olivine-type calcium thiosilicate was studied in r2SCAN, where its mass per unit volume equals 2.27 g/cm³, its E<sub>hull</sub> (compound itself excluded from the hull) equals -40 meV per atom and its energy of cohesion equals 4.72 eV per atom.
Within r2SCAN+rVV10, ThRuSi3 [I4mm] is found to have a mass per unit volume of 7.89 g/cm³, an E<sub>hull</sub> (compound itself excluded from the hull) of -30 meV per atom, an energy of cohesion of 6.28 eV per atom and a N(E<sub>F</sub>) of 0.32 per eV per atom.
Within r2SCAN, B2 Ba1 Rh2 [#139] is found to have a mass per unit volume of 6.92 g/cm³, an E<sub>hull</sub> (compound itself excluded from the hull) of -43 meV per atom, an energy of cohesion of 5.62 eV per atom and a N(E<sub>F</sub>) of 0.22 per eV per atom.
F6 Mg1 Re1 [#148] was studied in r2SCAN, where its mass per unit volume equals 5.11 g/cm³, its E<sub>hull</sub> (compound itself excluded from the hull) equals -44 meV per atom and its energy of cohesion equals 4.72 eV per atom.
Within r2SCAN+U, LiMnO2 [Pmmn] is found to have a mass per unit volume of 4.23 g/cm³ and an E<sub>hull</sub> (compound itself excluded from the hull) of 10 meV per atom. Experiment gives it a density of 4.2 g/cm³ (orthorhombic).
MgZnF4 [Cmmm] was studied in r2SCAN, where its mass per unit volume equals 4.09 g/cm³, its E<sub>hull</sub> (compound itself excluded from the hull) equals 2 meV per atom and its energy of cohesion equals 4.33 eV per atom.
C3 Hf2 W1 [#12] was studied in r2SCAN, where its mass per unit volume equals 13.75 g/cm³, its E<sub>hull</sub> (compound itself excluded from the hull) equals 83 meV per atom, its energy of cohesion equals 7.96 eV per atom and its N(E<sub>F</sub>) equals 0.27 per eV per atom.
Within r2SCAN, Os1 Pa1 Si3 [#107] is found to have a mass per unit volume of 9.83 g/cm³, an E<sub>hull</sub> (compound itself excluded from the hull) of 27 meV per atom, an energy of cohesion of 6.23 eV per atom and a N(E<sub>F</sub>) of 0.51 per eV per atom.
Be4 Zr3 [#71] was studied in r2SCAN, where its mass per unit volume equals 4.86 g/cm³, its E<sub>hull</sub> (compound itself excluded from the hull) equals 48 meV per atom, its energy of cohesion equals 4.74 eV per atom and its N(E<sub>F</sub>) equals 0.58 per eV per atom.
Ti3Nb2Ge3 [C2/m] was studied in r2SCAN, where its mass per unit volume equals 6.92 g/cm³, its energy of cohesion equals 5.47 eV per atom and its N(E<sub>F</sub>) equals 0.52 per eV per atom.
Within r2SCAN, Br1 H3 O1 [#160] is found to have a mass per unit volume of 2.39 g/cm³, an E<sub>hull</sub> (compound itself excluded from the hull) of -32 meV per atom and an energy of cohesion of 3.05 eV per atom. As measured, it has a density of 2.497 g/cm³ (single crystal, 91 K, X-ray density, X-ray diffraction).
Within r2SCAN+rVV10, half-Heusler yttrium palladium bismuthide [#216] is found to have a mass per unit volume of 9.11 g/cm³, an E<sub>hull</sub> (compound itself excluded from the hull) of -137 meV per atom and an energy of cohesion of 4.83 eV per atom.
Within PBE, rocksalt lutetium monotelluride [#225] is found to have a mass per unit volume of 9.09 g/cm³, an E<sub>hull</sub> (compound itself excluded from the hull) of 62 meV per atom, an energy of cohesion of 4.34 eV per atom and a N(E<sub>F</sub>) of 0.60 per eV per atom.
Within r2SCAN, B1 La1 Ni4 [#191] is found to have a mass per unit volume of 8.26 g/cm³, an E<sub>hull</sub> (compound itself excluded from the hull) of -2 meV per atom, an energy of cohesion of 5.17 eV per atom and a N(E<sub>F</sub>) of 0.40 per eV per atom.
Ge1 Hf1 S4 [#10] was studied in r2SCAN+rVV10, where its mass per unit volume equals 4.58 g/cm³, its E<sub>hull</sub> (compound itself excluded from the hull) equals 27 meV per atom and its energy of cohesion equals 4.92 eV per atom.
Within r2SCAN+rVV10, Au2 Ga2 In1 Sn1 [#160] is found to have a mass per unit volume of 9.90 g/cm³, an E<sub>hull</sub> (compound itself excluded from the hull) of 31 meV per atom, an energy of cohesion of 3.48 eV per atom and a N(E<sub>F</sub>) of 0.33 per eV per atom.